* tetragonal Ta (tantalum) in No. 136, H<sub>i</sub> diffusion, at the highest saddle for diffusion along [001], H next to 3 Ta: r2SCAN meta-GGA shortest hydrogen-tantalum distance 1.84 angstrom, distance from H to the nearest ideal Ta lattice site 1.74 angstrom, hydrogen hopping distance 1.49 angstrom